DFT results

With RPBE + dilute-defect thermodynamics, we obtain for Al4Ca (space group I4/mmm) (Al-rich by 0.2 at.%) (remark: the same calculation in r2SCAN missed its lab check on diffusion in compounds; a lower path may exist) a Q_eff (Ca interstitial, ∥ c, 300 °C), formation plus migration of 5.28 eV.